{"formula": "In2GaAl3P6", "sg": "Cm", "xc": "PW91", "hole effective mass (harmonic mean over directions) [m_e]": 0.264}
{"formula": "CsO", "sg": "Immm", "xc": "PBE+D3(BJ)", "hole effective mass (harmonic mean over directions) [m_e]": 1.686}
{"formula": "Mg4Ge2SnSiN8", "sg": "P1", "xc": "PBE", "remark": "doubtful", "hole effective mass (harmonic mean over directions) [m_e]": 2.232}
{"formula": "SbGaSe2S", "case": "sheet", "xc": "GLLB-SC", "hole effective mass (harmonic mean over directions) [m_e]": 0.457}
{"formula": "Sn4SSe7", "sg": "Pm", "xc": "PBE+D3", "hole effective mass (harmonic mean over directions) [m_e]": 0.628}
{"formula": "MgZn3SSeTe2", "sg": "Pm", "xc": "AM05", "hole effective mass (harmonic mean over directions) [m_e]": 0.323, "enthalpy of mixing ΔH_mix from the Pm end members Mg4SSeTe2 and Zn4SSeTe2 [meV per atom]": 15.85}
{"formula": "Sc2TaNbO8", "sg": "C2", "xc": "LDA", "remark": "doubtful", "hole effective mass (harmonic mean over directions) [m_e]": 2.198}
{"formula": "Al2In3P3Sb2", "sg": "Cm", "xc": "PBEsol", "remark": "doubtful", "hole effective mass (harmonic mean over directions) [m_e]": 0.282}